First-principles data

We ran r2SCAN meta-GGA on Al8SiCN4S2 (space group No. 38) and found that its formation energy is -0.9 eV per atom. When Sc3ZnN (space group No. 167) is calculated with WC (remark: doubtful: it includes the strain energy of another functional's geometry), the formation energy is -1.2 eV per atom. We ran MACE-MPA-0 (machine-learned potential) on Ti2Co3Ir (space group No. 166) and found that its formation energy is -0.4 eV per atom. When a two-dimensional crystal of HfSnS2Te2 (space group No. 10) (1L) is calculated with r2SCAN+rVV10 (remark: doubtful: it includes the strain energy of another functional's geometry), the formation energy is -0.7 eV per atom.